Computed values

PBEsol run on AlCo8 in I4/mmm, spin-polarized, FM finished: density of states within about 0.4 eV of the Fermi level = 1.078 states/eV per atom, spin polarisation near the Fermi level = -49.17 %, largest spin moment on one atom = 1.444 μB
SOGGA run on SnInSb in R3m finished: density of states within about 0.2 eV of the Fermi level = 0.419 states/eV per atom
MS-PBEl run on CoN in P-6m2 finished: density of states within about 0.2 eV of the Fermi level = 0.580 states/eV per atom, mean Fermi velocity = 3.799 10⁵ m/s, energy relative to the zinc blende structure = 389.4 meV/atom
r²SCAN run on In2PAs in Pm, (001) biaxial strain, ε_∥ = +2.4%, ε_⊥ = 0 finished: calculated band gap = 0.21 eV
mBJ run on SiC in P3m1, sheared by +0.75% between the [11-20] and [0001] axes finished: calculated band gap = 2.67 eV; vs experimental value: unstrained SiC (6H, P63mc): band gap = 3.02 eV (298 K)
optB88-vdW run on CuCoPtSc in Pmmm finished: density of states within about 0.2 eV of the Fermi level = 0.921 states/eV per atom, mean Fermi velocity = 2.229 10⁵ m/s, spin polarisation near the Fermi level = -71.38 %, largest spin moment on one atom = 0.651 μB
PBEsol run on Fe3Ta2Ti in P4/mmm finished: net moment = 0.28 μB/atom
r²SCAN run on Bi5InCa2 in I4/mmm finished: bulk modulus = 46 GPa
BEEF-vdW run on In5N3Sb2 in R3m (remark: doubtful) finished: density of states within about 0.2 eV of the Fermi level = 0.304 states/eV per atom
M08-SO run on Pb3SeTe2 in P-3m1 finished: calculated smallest direct gap = 2.691 eV
PBEsol run on HgAgKS2 in C2/m, under biaxial strain of +1.5% in the (010) plane finished: volume = 26.9 Å³/atom
WC run on Al2CdO4 in P-42m finished: volume = 13.2 Å³/atom
r²SCAN run on HgSiSe in P3m1, at a pressure of 1 GPa (remark: doubtful) finished: lattice constant c = 5.776 Å
SevenNet-l3i5 (machine-learned potential) run on CuCa3N2O in P4/mmm, uniaxially strained by +3% along [001], zero transverse strain finished: energy relative to the unstrained cell = 6.415 meV/atom, uniaxial stress, positive in tension = 4.207 GPa
LDA run on WO3 in P-421m (remark: doubtful: it includes the strain energy of another functional's geometry) finished: energy of formation = -2.45 eV/atom; vs experimental value: WO3 (P21/c): formation enthalpy = -195.7 kcal/mol (298 K)
MACE-MPA-0 (machine-learned potential) run on Ni3CoSc4 in Pmm2 finished: volume = 16.6 Å³/atom
MACE-MPA-0 (machine-learned potential) run on Al2La6O in Fm-3m finished: shear modulus (Hill average) = 19.82 GPa, Young's modulus (Hill average) = 52.19 GPa, elastic constant C11 = 68.54 GPa, elastic constant C12 = 36.81 GPa, elastic constant C44 = 23.01 GPa, Poisson's ratio (Hill average) = 0.316
HSE06 run on Pt6Ni5Si in Cmmm finished: net moment = 0.57 μB/atom
r²SCAN run on VBi2AsO8 in I-4 finished: onset of strong absorption (10 per μm) = 2.882 eV, reflectance at 589 nm = 19.92 %, refractive index at 589 nm = 2.612, extinction coefficient at 589 nm = 0.000, refractive index at 193 nm = 2.441, extinction coefficient at 193 nm = 1.448
PBEsol+DMFT run on Mo3V3Sb2 in R32 finished: calculated band gap = 0.00 eV
HSE06 run on AgCuPd2La2Ca2 in Cm, at a pressure of 0.5 GPa finished: calculated band gap = 0.00 eV
HSE06 run on Co2Nb3TaSi4 in C2 finished: density of states within about 0.2 eV of the Fermi level = 0.433 states/eV per atom
evGW0@r2SCAN run on scheelite WCaO4 finished: calculated band gap = 6.63 eV
vdW-DF2 run on cubic VSrO3 in Pm-3m, sheared by +6.75% between the [110] and [001] axes finished: calculated band gap = 0.00 eV